Calculated properties

Task: estimate the HISS result for a vacant N site near the interface of Si3N4 on both polar faces of Al0.25Ga0.75N (site in Al0.25Ga0.75N, distance to interface 1 = 3.9 Å, Al0.25Ga0.75N(0001) metal face next to Si3N4) (remark: one site in one model; the same calculation in HSE06 missed its lab check).
Answer: energy of the +3/+1 transition level relative to the valence-band edge of Al0.25Ga0.75N 1.06 eV, energy of the +1/0 transition level relative to the valence-band edge of Al0.25Ga0.75N 3.55 eV and energy of the 0/-1 transition level relative to the valence-band edge of Al0.25Ga0.75N 3.84 eV

Q: What does r²SCAN give for an H interstitial near the Al2O3/Al0.25Ga0.75N(0001) interface (Ga-face (0001) Al0.25Ga0.75N/amorphous Al2O3 interface 1, 4.8 Å on the a-Al2O3 side, bonded to 1 O in charge state +1, to 1 Al in charge state -1) (remark: one site in one model; the same calculation in HSE06 missed its lab check)?
A: The energy of the +1/-1 transition level relative to the valence-band edge of Al0.25Ga0.75N is 2.64 eV.